Calculated properties

Formula & Symmetry & Method & Result \\
\hline
orthorhombic Mg$_5$Rh$_6$Te & #65 & DFT-r2SCAN & mean Bader basin volume (Mg) 5.1 Å³; mean Bader basin volume (Rh) 22.7 Å³; mean Bader basin volume (Te) 18.0 Å³ \\
orthorhombic Nb$_4$Zn & #69 & DFT-r2SCAN & mean Bader basin volume (Nb) 17.6 Å³; mean Bader basin volume (Zn) 16.2 Å³ \\
tetragonal NbRh$_2$Al$_3$ & #123 & DFT-r2SCAN & mean Bader basin volume (Nb) 18.7 Å³; mean Bader basin volume (Rh) 22.3 Å³; mean Bader basin volume (Al) 7.6 Å³ \\
rhombohedral Sc$_3$Cu$_2$Ga$_7$ & #166 & DFT-r2SCAN & mean Bader basin volume (Sc) 12.7 Å³; mean Bader basin volume (Cu) 15.1 Å³; mean Bader basin volume (Ga) 18.1 Å³ \\
tetragonal PrNi$_9$In$_2$ & #127 & DFT-r2SCAN & mean Bader basin volume (Pr) 18.5 Å³; mean Bader basin volume (Ni) 12.6 Å³; mean Bader basin volume (In) 16.3 Å³ \\
monoclinic LiSr$_2$YTe$_4$ & #10 & r²SCAN+rVV10 & mean Bader basin volume (Li) 4.5 Å³; mean Bader basin volume (Sr) 20.1 Å³; mean Bader basin volume (Y) 16.7 Å³; mean Bader basin volume (Te) 50.0 Å³ \\
tetragonal Ba$_4$Zn$_4$Al & #86 & DFT-r2SCAN & mean Bader basin volume (Ba) 34.1 Å³; mean Bader basin volume (Zn) 35.0 Å³; mean Bader basin volume (Al) 24.1 Å³ \\
tetragonal Mn$_2$FeNiN & #123 & DFT-r2SCAN & mean Bader basin volume (Mn) 11.0 Å³; mean Bader basin volume (Fe) 11.3 Å³; mean Bader basin volume (Ni) 15.6 Å³; mean Bader basin volume (N) 9.0 Å³ \\
rhombohedral Ni$_3$InSnS$_2$ & #166 & DFT-r2SCAN & mean Bader basin volume (Ni) 12.1 Å³; mean Bader basin volume (In) 18.4 Å³; mean Bader basin volume (Sn) 20.0 Å³; mean Bader basin volume (S) 19.3 Å³ \\
Cs3Li2UCl9 & P-3m1 & r²SCAN+U & mean Bader basin volume (Cs) 38.5 Å³; mean Bader basin volume (Li) 3.9 Å³; mean Bader basin volume (U) 18.7 Å³; mean Bader basin volume (Cl) 34.3 Å³ \\
orthorhombic Sc$_3$GaAl$_3$ & #44 & DFT-r2SCAN & mean Bader basin volume (Sc) 13.2 Å³; mean Bader basin volume (Ga) 26.9 Å³; mean Bader basin volume (Al) 22.4 Å³ \\
Ti6Ir5Cu & Cmmm & DFT-r2SCAN & mean Bader basin volume (Ti) 9.2 Å³; mean Bader basin volume (Ir) 21.5 Å³; mean Bader basin volume (Cu) 14.2 Å³ \\
ScCrRh14 & P4/mmm & DFT-r2SCAN & mean Bader basin volume (Sc) 9.0 Å³; mean Bader basin volume (Cr) 9.9 Å³; mean Bader basin volume (Rh) 14.6 Å³ \\
hexagonal La$_2$PdAuGe$_2$ & #187 & DFT-r2SCAN & mean Bader basin volume (La) 22.4 Å³; mean Bader basin volume (Pd) 23.5 Å³; mean Bader basin volume (Au) 26.7 Å³; mean Bader basin volume (Ge) 23.5 Å³ \\
SrSnO3 & P4/mbm & DFT-r2SCAN & mean Bader basin volume (Sr) 16.2 Å³; mean Bader basin volume (Sn) 9.4 Å³; mean Bader basin volume (O) 13.6 Å³ \\
rhombohedral Li$_4$SnSb$_2$ & #166 & DFT-r2SCAN & mean Bader basin volume (Li) 4.1 Å³; mean Bader basin volume (Sn) 29.9 Å³; mean Bader basin volume (Sb) 54.3 Å³ \\
tetragonal La$_2$MnIr$_4$P$_3$ & #115 & DFT-r2SCAN & mean Bader basin volume (La) 19.0 Å³; mean Bader basin volume (Mn) 10.9 Å³; mean Bader basin volume (Ir) 19.6 Å³; mean Bader basin volume (P) 14.8 Å³ \\
monoclinic BaRh$_2$In$_2$ & #12 & DFT-r2SCAN & mean Bader basin volume (Ba) 26.7 Å³; mean Bader basin volume (Rh) 22.6 Å³; mean Bader basin volume (In) 25.0 Å³ \\
Cu2CdSn3S8 & R-3m & DFT-r2SCAN & mean Bader basin volume (Cu) 15.3 Å³; mean Bader basin volume (Cd) 16.9 Å³; mean Bader basin volume (Sn) 14.8 Å³; mean Bader basin volume (S) 26.9 Å³ \\
rhombohedral FrLaS$_2$ & #166 & r²SCAN+rVV10 & mean Bader basin volume (Fr) 41.4 Å³; mean Bader basin volume (La) 21.7 Å³; mean Bader basin volume (S) 34.7 Å³ \\
monoclinic YbFe$_2$O$_4$ & #12 & r²SCAN+U & mean Bader basin volume (Yb) 12.5 Å³; mean Bader basin volume (Fe) 9.6 Å³; mean Bader basin volume (O) 13.8 Å³ \\
tetragonal ZnV$_2$O$_4$ & #88 & r²SCAN+U & mean Bader basin volume (Zn) 10.7 Å³; mean Bader basin volume (V) 7.8 Å³; mean Bader basin volume (O) 12.0 Å³ \\
cubic ZrMnRuRh & #216 & DFT-r2SCAN & mean Bader basin volume (Zr) 12.4 Å³; mean Bader basin volume (Mn) 11.6 Å³; mean Bader basin volume (Ru) 19.4 Å³; mean Bader basin volume (Rh) 19.3 Å³ \\
orthorhombic Na$_2$NiF$_4$ & #61 & r²SCAN+U & mean Bader basin volume (Na) 8.3 Å³; mean Bader basin volume (Ni) 8.7 Å³; mean Bader basin volume (F) 15.1 Å³ \\